Simulation summary

At the HSE level, the (10-10) surface of GaAl2C (space group P63/mmc) (7.9 Å film) shows an electronic DOS in a window of about ±0.2 eV centered on the Fermi energy of 0.071 states/eV per atom.
At the rVV10 level, VSn$_{2}$TaSe$_{8}$ (space group P2/m) shows an electronic DOS in a window of about ±0.4 eV centered on the Fermi energy of 0.554 states/eV per atom, a DOS spin polarization near E$_{F}$ of 28.70 % and a largest on-site spin moment of 0.956 μB.
At the GGA-PBEsol level, substitutional cadmium on the scandium site (site 2 of 2) in Y$_{2}$Sc$_{4}$InN$_{7}$ (space group R-3m) (on 1 of 12 sublattice sites) (remark: doubtful) shows a net spin magnetic moment per cell of 0.293 μB and a largest on-site spin moment of 0.025 μB.
According to r²SCAN, Pd$_{2}$F$_{5}$ (space group P-1) has an electronic DOS in a window of about ±0.4 eV centered on the Fermi energy of 0.455 states/eV per atom.
According to LDA, a (110)-oriented surface of TiCu$_{2}$Ga (space group Fm-3m) (slab thickness = 8.4 Å) has an electronic DOS in a window of about ±0.2 eV centered on the Fermi energy of 0.607 states/eV per atom.
According to r²SCAN, LaY$_{2}$Sc$_{3}$O$_{9}$ (space group Cm) has a mean atomic volume of 12.9 Å3/atom.
At the GGA-PBEsol level, the (101) surface of CoGe2 (space group I4/mcm) (9.4 Å film) shows a surface energy γ of 1.22 J m-2.
According to GGA-PBEsol, Ir substituting for Co (8-fold site) in Fe2Co3 (space group I4/mmm) (1 in 15) has an electronic DOS in a window of about ±0.4 eV centered on the Fermi energy of 0.883 states/eV per atom, a DOS spin polarization near E$_{F}$ of -55.01 %, a net spin magnetic moment per cell of 51.51 μB and a largest on-site spin moment of 2.740 μB.
According to HSE, a neutral chlorine-site vacancy (5-fold site) in Cs$_{2}$InCl$_{5}$ (space group I4mm) (calculated in a cell of 32 atoms) has a calculated largest E$_{g}$ near the Fermi energy of 2.511 eV, a calculated electronic gap between occupied and empty levels of 1.565 eV, a net spin magnetic moment per cell of 1 μB and a largest on-site spin moment of 0.342 μB.
According to r²SCAN, a neutral niobium-site vacancy (site 1 of 2) in Ta$_{3}$Nb$_{2}$TiC$_{6}$ (space group P1) (24-atom cell, chemical potentials of the pure elements) has a ΔE$_{f}$ of 4.90 eV.
At the r2SCAN+D3(BJ) level, ordered GeTe0.5S0.5Se (space group P21, No. 4) (remark: doubtful: it includes the strain energy of another functional's geometry) shows a formation energy referenced to the P21/c phases of GeSSe and GeTeSe of 11.04 meV atom⁻¹.
At the GGA-PBEsol level, a (010)-oriented surface of MgY$_{3}$Ir$_{3}$Zn$_{2}$ (space group Amm2) (slab thickness = 12.2 Å) shows an electronic DOS in a window of about ±0.2 eV centered on the Fermi energy of 0.413 states/eV per atom.
At the TASK level, a (11-20)-oriented surface of NaLiBe$_{2}$As$_{2}$ (space group P-3m1) (slab thickness = 9.5 Å) shows an electron affinity of 2.32 eV.
According to PBEsol+DMFT, FeAl (space group Pm-3m) has a largest persistent d-electron local moment in the paramagnet of 0.562 μB and a highest instantaneous on-site magnetic moment of the d electrons of 1.725 μB.
At the LDA level, MnFeAl (space group I4mm) shows an electronic DOS in a window of about ±0.2 eV centered on the Fermi energy of 1.125 states/eV per atom, an average Fermi velocity of 1.430 10⁵ m/s and a largest on-site spin moment of 0.000 μB.
According to rev-vdW-DF2, a (10-10)-oriented surface of HfTiSi (space group P-62m) (slab thickness = 6.0 Å) has a calculated band gap of 0.00 eV.
At the vdW-DF-C09 level, substitutional calcium on the hafnium site in HfO$_{2}$ (space group Pca2$_{1}$) (on 1 of 8 sublattice sites) (remark: doubtful: it includes the strain energy of another functional's geometry) shows a substitution energy E$_{sub}$ of 6.26 eV.
At the r²SCAN level, a (11-20)-oriented surface of MgZn$_{3}$S$_{3}$Se (space group P3m1) (slab thickness = 5.8 Å) shows an electron affinity of 3.13 eV.
According to MACE-MPA-0 (machine-learned potential), Ba$_{2}$SrO$_{3}$ (space group Fddd) has a bulk elastic modulus of 68 GPa.
At the MACE-MPA-0 (machine-learned potential) level, substitutional phosphorus on the nitrogen site (next to 2 Ga and 2 In) in InGa$_{3}$N$_{4}$ (space group Pmm2) (on 1 of 16 sublattice sites) shows a substitution energy E$_{sub}$ of 1.45 eV.
At the HSE03 level, a (110)-oriented surface of Ta$_{4}$MoCr (space group P4/mmm) (slab thickness = 6.7 Å) shows a calculated band gap of 0.00 eV.
At the GGA-PBEsol level, KSrBi (space group P63/mmc) shows an elastic tensor component C$_{44}$ of 17.98 GPa, a polycrystalline Poisson's ratio ν (Hill average) of 0.234, a polycrystalline longitudinal sound velocity of 2.940 km s⁻¹, a v$_{t}$ (polycrystal) of 1.733 km s⁻¹ and an elastic Debye temperature θ$_{D}$ of 173.2 K.
According to r²SCAN, the (10-10) surface of Cs2LiCrBr6 (space group P-3m1) (6.4 Å film) has a surface energy γ of 0.12 J m-2.
According to r²SCAN, MgCdAgInS4 (space group Cm) (remark: doubtful) has a hole conductivity effective mass (directional harmonic mean) of 0.582 m_e.